Relaxed structures from a DFT study of Hf on Al's site next to interstitial O in Al2O3 (R-3c)

They can include metastable forms, forms that only their symmetry keeps from distorting, and reference structures, such as a clean host or a free molecule. Many lattices were held, and may come from another functional. Learned potentials proposed many of the starting structures, and made any amorphous part.

A supercell with the defect (31 Al, 1 Hf and 49 O atoms, charge +2, net moment 1 μB), relaxed in r2SCAN:
81
Lattice="4.7596 8.2438 0 9.5191 0 0 4.7596 -2.7479 -8.6642" pbc="T T T"
Al 9.545 0.009 -8.432
Al 14.266 -0.006 -8.425
Al 11.904 4.116 -8.418
Al 16.652 4.137 -8.37
O 5.649 -1.41 -7.595
O 10.46 -1.372 -7.602
O 7.859 -0.051 -7.621
O 12.635 -0.115 -7.586
O 10.257 1.492 -7.586
O 14.977 1.496 -7.587
O 8.082 2.785 -7.61
O 12.814 2.76 -7.573
O 10.25 4.017 -7.587
O 15.006 4.004 -7.59
O 12.676 5.606 -7.588
O 17.378 5.615 -7.596
Al 11.908 1.38 -6.751
Al 7.124 1.473 -6.825
Al 9.468 5.462 -6.757
Al 14.357 5.481 -6.758
Al 11.928 -1.359 -6.278
Al 9.535 2.756 -6.275
Al 14.249 2.777 -6.259
Hf 7.148 -1.325 -6.066
O 8.575 1.386 -5.479
O 6.403 2.749 -5.463
O 4.065 -1.487 -5.421
O 9.017 -1.437 -5.407
O 11.24 0.128 -5.427
O 6.263 0.344 -5.444
O 13.341 1.418 -5.401
O 11.161 2.62 -5.402
O 8.772 4.229 -5.43
O 13.542 4.28 -5.407
O 15.774 5.514 -5.426
O 10.923 5.368 -5.335
Al 9.657 0.11 -4.622
Al 7.141 4.186 -4.581
Al 4.667 0.039 -4.548
Al 11.913 4.041 -4.513
Al 7.033 1.584 -4.196
Al 11.916 1.382 -4.088
Al 9.48 5.418 -4.082
Al 14.312 5.488 -4.057
O 7.432 -0.855 -3.738
O 8.123 0.278 -3.358
O 7.865 2.893 -3.27
O 7.847 5.39 -3.251
O 3.292 0.002 -3.237
O 5.487 1.253 -3.239
O 10.255 1.265 -3.247
O 12.633 2.812 -3.219
O 5.688 4.116 -3.248
O 10.434 4.083 -3.212
O 12.643 5.252 -3.197
O 10.146 6.909 -3.192
O 14.973 7.021 -3.22
Al 4.774 2.743 -2.389
Al 9.494 2.738 -2.396
Al 7.142 6.862 -2.394
Al 11.775 6.612 -2.206
Al 4.747 0.007 -1.892
Al 9.582 -0.019 -1.855
Al 11.899 4.004 -1.884
Al 7.132 4.121 -1.921
O 6.415 -0.172 -1.102
O 1.68 -0.124 -1.057
O 4.039 1.482 -1.068
O 8.776 1.455 -1.111
O 6.225 2.735 -1.095
O 10.955 2.693 -1.061
O 4.043 3.989 -1.077
O 8.774 3.986 -1.082
O 6.407 5.61 -1.088
O 8.601 6.853 -1.082
O 13.328 6.858 -1.123
O 11.155 5.486 -1.004
Al 7.136 1.363 -0.263
Al 4.765 5.488 -0.255
Al 2.397 1.362 -0.241
Al 9.481 5.465 -0.223

A supercell with the defect (31 Al, 1 Hf and 49 O atoms, charge +2, net moment 1 μB), relaxed in HSE06:
81
Lattice="4.7596 8.2438 0 9.5191 0 0 4.7596 -2.7479 -8.6642" pbc="T T T"
Al 9.546 0.009 -8.433
Al 14.265 -0.008 -8.426
Al 11.906 4.115 -8.418
Al 16.65 4.136 -8.368
O 5.649 -1.412 -7.598
O 10.459 -1.372 -7.6
O 7.858 -0.053 -7.622
O 12.635 -0.116 -7.587
O 10.258 1.491 -7.585
O 14.976 1.494 -7.587
O 8.083 2.785 -7.609
O 12.814 2.758 -7.573
O 10.251 4.016 -7.587
O 15.004 4.003 -7.588
O 12.677 5.608 -7.587
O 17.377 5.614 -7.595
Al 11.91 1.379 -6.752
Al 7.124 1.472 -6.83
Al 9.466 5.458 -6.758
Al 14.358 5.481 -6.757
Al 11.93 -1.359 -6.278
Al 9.537 2.756 -6.272
Al 14.247 2.778 -6.258
Hf 7.141 -1.328 -6.081
O 8.577 1.386 -5.474
O 6.404 2.755 -5.468
O 4.068 -1.486 -5.421
O 9.001 -1.434 -5.398
O 11.244 0.127 -5.429
O 6.271 0.341 -5.444
O 13.342 1.417 -5.402
O 11.161 2.618 -5.4
O 8.773 4.232 -5.431
O 13.542 4.28 -5.406
O 15.77 5.521 -5.425
O 10.927 5.369 -5.337
Al 9.664 0.111 -4.63
Al 7.142 4.196 -4.583
Al 4.67 0.039 -4.548
Al 11.913 4.041 -4.511
Al 7.025 1.6 -4.204
Al 11.918 1.38 -4.084
Al 9.485 5.425 -4.079
Al 14.304 5.486 -4.051
O 7.45 -0.827 -3.718
O 8.087 0.285 -3.342
O 10.249 1.259 -3.25
O 7.863 2.897 -3.272
O 7.849 5.393 -3.253
O 3.293 -0.002 -3.239
O 5.486 1.258 -3.244
O 12.632 2.807 -3.219
O 5.688 4.117 -3.248
O 10.433 4.083 -3.212
O 12.637 5.249 -3.194
O 10.168 6.918 -3.199
O 14.965 7.025 -3.219
Al 4.773 2.741 -2.391
Al 9.493 2.737 -2.4
Al 7.143 6.862 -2.397
Al 11.775 6.593 -2.204
Al 4.75 0 -1.894
Al 11.903 3.998 -1.886
Al 7.132 4.121 -1.921
Al 9.586 -0.02 -1.846
O 6.415 -0.177 -1.099
O 1.683 -0.125 -1.058
O 4.043 1.478 -1.07
O 8.776 1.454 -1.111
O 6.225 2.733 -1.096
O 10.955 2.69 -1.064
O 4.045 3.986 -1.075
O 8.773 3.984 -1.083
O 6.406 5.61 -1.09
O 8.6 6.851 -1.08
O 13.328 6.857 -1.121
O 11.155 5.479 -0.999
Al 7.135 1.361 -0.264
Al 4.765 5.486 -0.255
Al 2.401 1.362 -0.249
Al 9.48 5.462 -0.225

A supercell with the defect (31 Al, 1 Hf and 49 O atoms, charge +2, net moment 1 μB), relaxed in PBEsol:
81
Lattice="4.7596 8.2438 0 9.5191 0 0 4.7596 -2.7479 -8.6642" pbc="T T T"
Al 9.544 0.009 -8.429
Al 14.266 -0.008 -8.421
Al 11.903 4.118 -8.413
Al 16.653 4.136 -8.371
O 5.655 -1.408 -7.591
O 10.462 -1.373 -7.604
O 7.856 -0.053 -7.62
O 12.633 -0.116 -7.586
O 10.256 1.493 -7.585
O 14.973 1.496 -7.586
O 8.086 2.785 -7.61
O 12.813 2.761 -7.571
O 10.249 4.016 -7.587
O 15.003 4.001 -7.592
O 12.674 5.611 -7.584
O 17.378 5.617 -7.597
Al 11.909 1.379 -6.752
Al 7.123 1.472 -6.83
Al 9.473 5.464 -6.758
Al 14.355 5.481 -6.763
Al 11.928 -1.361 -6.276
Al 9.534 2.755 -6.274
Al 14.249 2.775 -6.256
Hf 7.153 -1.322 -6.056
O 6.257 0.346 -5.451
O 8.57 1.383 -5.479
O 6.406 2.748 -5.468
O 4.064 -1.492 -5.419
O 9.027 -1.435 -5.419
O 11.245 0.128 -5.426
O 13.341 1.418 -5.398
O 11.16 2.618 -5.401
O 8.774 4.228 -5.429
O 13.543 4.282 -5.408
O 15.773 5.512 -5.427
O 10.923 5.367 -5.342
Al 9.657 0.112 -4.624
Al 7.141 4.184 -4.583
Al 4.667 0.032 -4.545
Al 11.914 4.042 -4.518
Al 7.036 1.579 -4.194
Al 11.916 1.383 -4.085
Al 9.478 5.419 -4.079
Al 14.316 5.49 -4.059
O 7.434 -0.86 -3.756
O 8.134 0.268 -3.361
O 7.867 2.893 -3.269
O 5.69 4.113 -3.25
O 3.29 0.004 -3.232
O 5.489 1.248 -3.238
O 10.256 1.265 -3.243
O 12.635 2.816 -3.217
O 10.44 4.087 -3.211
O 12.648 5.254 -3.2
O 7.843 5.388 -3.249
O 10.134 6.909 -3.19
O 14.974 7.023 -3.223
Al 4.776 2.742 -2.391
Al 9.496 2.739 -2.395
Al 7.139 6.863 -2.394
Al 11.767 6.619 -2.214
Al 4.745 0.008 -1.889
Al 9.577 -0.02 -1.854
Al 11.898 4.005 -1.878
Al 7.132 4.122 -1.918
O 6.415 -0.171 -1.104
O 1.68 -0.125 -1.056
O 4.039 1.486 -1.066
O 8.776 1.458 -1.111
O 6.223 2.735 -1.095
O 10.952 2.693 -1.059
O 4.044 3.991 -1.079
O 8.774 3.986 -1.082
O 6.407 5.612 -1.088
O 8.599 6.855 -1.08
O 13.324 6.858 -1.123
O 11.157 5.487 -0.999
Al 7.136 1.363 -0.265
Al 4.764 5.49 -0.258
Al 2.396 1.363 -0.236
Al 9.48 5.466 -0.225

A supercell with the defect (31 Al, 1 Hf and 49 O atoms, charge +2, net moment 1 μB), relaxed in RPBE:
81
Lattice="4.7596 8.2438 0 9.5191 0 0 4.7596 -2.7479 -8.6642" pbc="T T T"
Al 9.544 0.009 -8.43
Al 14.265 -0.008 -8.422
Al 11.903 4.117 -8.414
Al 16.653 4.136 -8.371
O 5.648 -1.412 -7.596
O 10.459 -1.372 -7.605
O 12.636 -0.112 -7.586
O 7.858 -0.047 -7.624
O 10.258 1.488 -7.584
O 14.973 1.493 -7.588
O 8.082 2.785 -7.609
O 12.808 2.761 -7.571
O 10.251 4.017 -7.588
O 15.006 4.004 -7.594
O 12.679 5.606 -7.589
O 17.38 5.613 -7.597
Al 11.908 1.379 -6.752
Al 7.121 1.473 -6.831
Al 9.472 5.461 -6.759
Al 14.358 5.48 -6.764
Al 11.929 -1.361 -6.276
Al 9.533 2.752 -6.272
Al 14.248 2.776 -6.256
Hf 7.151 -1.323 -6.059
O 6.248 0.347 -5.454
O 8.573 1.379 -5.477
O 6.403 2.752 -5.468
O 4.064 -1.489 -5.42
O 9.031 -1.432 -5.419
O 11.243 0.124 -5.425
O 13.343 1.419 -5.398
O 11.157 2.62 -5.401
O 8.771 4.223 -5.43
O 13.54 4.28 -5.41
O 15.778 5.513 -5.427
O 10.924 5.36 -5.343
Al 9.657 0.112 -4.619
Al 7.141 4.184 -4.582
Al 4.664 0.033 -4.545
Al 11.915 4.04 -4.517
Al 7.033 1.581 -4.195
Al 11.916 1.382 -4.086
Al 9.478 5.416 -4.081
Al 14.316 5.491 -4.059
O 7.435 -0.856 -3.752
O 8.127 0.284 -3.34
O 7.869 2.892 -3.27
O 5.686 4.113 -3.251
O 7.846 5.393 -3.25
O 3.287 0.003 -3.232
O 5.49 1.251 -3.237
O 10.261 1.27 -3.242
O 12.637 2.811 -3.218
O 10.436 4.086 -3.211
O 12.652 5.255 -3.199
O 10.137 6.903 -3.189
O 14.975 7.02 -3.222
Al 4.776 2.743 -2.391
Al 9.496 2.739 -2.395
Al 7.139 6.863 -2.395
Al 11.772 6.618 -2.211
Al 4.746 0.008 -1.888
Al 9.578 -0.019 -1.852
Al 11.899 4.004 -1.879
Al 7.132 4.122 -1.919
O 6.414 -0.167 -1.104
O 1.679 -0.122 -1.057
O 4.037 1.482 -1.067
O 8.775 1.456 -1.109
O 6.228 2.735 -1.096
O 10.956 2.693 -1.06
O 4.043 3.995 -1.079
O 8.772 3.99 -1.082
O 6.406 5.608 -1.089
O 8.603 6.854 -1.081
O 13.33 6.858 -1.122
O 11.157 5.483 -1.001
Al 7.135 1.363 -0.265
Al 4.765 5.49 -0.257
Al 2.396 1.363 -0.239
Al 9.48 5.466 -0.226
